First-principles data

Calculations on layered hexagonal ZnO doped with 8.33 cat% Be, held flat (clamped to the wurtzite phase's (0001) plane at -1% biaxial strain, one quasi-random Zn44Be4O48 cell) with DFT-LDA (remark: not checked against measurements) yield an energy relative to the wurtzite film of 307.2 meV per formula unit. With DFT-LDA, we obtain for layered hexagonal GaN doped with 33.3 cat% Lu, held flat (clamped to the wurtzite phase's (0001) plane at 0% biaxial strain, one quasi-random Ga32Lu16N48 cell) (remark: not checked against measurements) an energy relative to the wurtzite film of 338.2 meV per formula unit. With DFT-LDA, we obtain for layered hexagonal (held flat) AlN with Y on 8.33% of the cation sites (clamped to the wurtzite phase's (0001) plane at -2% biaxial strain, one quasi-random Al44Y4N48 cell) (remark: not checked against measurements) an energy relative to the wurtzite film of 540.9 meV per formula unit. Calculations on layered hexagonal AlN co-doped with 8.33 cat% Ca and 8.33 cat% Ti, held flat (clamped to the wurtzite phase's (0001) plane at -1% biaxial strain, one quasi-random Al40Ca4Ti4N48 cell) with DFT (PBEsol) (remark: not checked against measurements) yield an energy relative to the wurtzite film of 396.1 meV per formula unit. With HSE06 on r2SCAN+rVV10 geometries, we obtain for layered hexagonal AlN co-doped with 8.33 cat% Mg and 8.33 cat% Hf, held flat (clamped to the wurtzite phase's (0001) plane at +2% biaxial strain, one quasi-random Al40Mg4Hf4N48 cell) (remark: not checked against measurements) an energy relative to the wurtzite film of 192.6 meV per formula unit. Calculations on layered hexagonal (held flat) GaN with Ca on 16.7% of the cation sites and Si on 16.7% of the cation sites (clamped to the wurtzite phase's (0001) plane at -2% biaxial strain, one quasi-random Ga32Ca8Si8N48 cell) with r2SCAN+rVV10 (remark: not checked against measurements) yield an energy relative to the wurtzite film of 534.9 meV per formula unit. Calculations on layered hexagonal (held flat) AlN with Y on 33.3% of the cation sites (clamped to the wurtzite phase's (0001) plane at +3% biaxial strain, one quasi-random Al32Y16N48 cell) with r2SCAN+rVV10 (remark: not checked against measurements) yield an energy relative to the wurtzite film of 193.5 meV per formula unit. Calculations on layered hexagonal GaN doped with 8.33 cat% In, held flat (clamped to the wurtzite phase's (0001) plane at -3% biaxial strain, one quasi-random Ga44In4N48 cell) with DFT-LDA (remark: not checked against measurements) yield an energy relative to the wurtzite film of 686.4 meV per formula unit. Calculations on layered hexagonal GaN co-doped with 16.7 cat% Mg and 16.7 cat% Si, held flat (clamped to the wurtzite phase's (0001) plane at -2% biaxial strain, one quasi-random Ga32Mg8Si8N48 cell) with DFT-LDA (remark: not checked against measurements) yield an energy relative to the wurtzite film of 619.9 meV per formula unit. Calculations on layered hexagonal (held flat) GaN with Mg on 8.33% of the cation sites and Si on 8.33% of the cation sites (clamped to the wurtzite phase's (0001) plane at +2% biaxial strain, one quasi-random Ga40Mg4Si4N48 cell) with HSE06 on r2SCAN+rVV10 geometries (remark: not checked against measurements) yield an energy relative to the wurtzite film of 452.8 meV per formula unit. Calculations on layered hexagonal AlN co-doped with 16.7 cat% Mg and 16.7 cat% Hf, held flat (clamped to the wurtzite phase's (0001) plane at 0% biaxial strain, one quasi-random Al32Mg8Hf8N48 cell) with HSE06 on r2SCAN+rVV10 geometries (remark: not checked against measurements) yield an energy relative to the wurtzite film of 257.1 meV per formula unit. With r2SCAN+rVV10, we obtain for Al0.75Sc0.25N in the flat-layer P6_3/mmc-type hexagonal structure (planarity imposed), cation sites 6.25% occupied by Hf and 2.08% vacant for charge neutrality (clamped to the wurtzite phase's (0001) plane at -3% biaxial strain, one quasi-random Al32Sc12Hf3N48 cell) (remark: not checked against measurements) an energy relative to the wurtzite film of 388.5 meV per formula unit.